Simulation summary

[DFT-r2SCAN] BaSrFe2Rh2P4 [C222]: average nearest-neighbor distance around Sr (CN = 22) = 3.608 Å
[DFT-r2SCAN] SrCaRuCuZn6 [Cm]: average nearest-neighbor distance around Sr (CN = 22) = 3.644 Å, average nearest-neighbor distance around Ca (CN = 22) = 3.651 Å